Simulation summary

Co5 cluster on a (101)-oriented α-cristobalite SiO2 substrate with NH2 at an areal density of 4.9 nm⁻², lowest-energy structure found, unreacted with the surface | r²SCAN+rVV10 (remark: this method missed its lab check; may include a change of the surface itself; the surface is metastable, as it has a lower form; the reference is hcp Co, though this method puts fcc lower) | excess energy per atom relative to the bulk metal 2.33 eV
clean GaSb(110) surface, reaction Zn(CH3)2(g) → ZnCH3* + CH3* (dissociative adsorption; ZnCH3 goes to the Sb atom and CH3 to the Ga atom) at two bonded surface atoms (bare Ga and bare Sb), 1.58 nm² simulation cell | rev-vdW-DF2//r²SCAN+rVV10 (remark: r2SCAN+rVV10 missed its lab check on barriers) | activation energy from the adsorbed state 0.34 eV | ETS − E(separated reactants) -0.15 eV | ΔE‡_rev 0.78 eV | overall activation energy, largest rise from any state to a later one 0.34 eV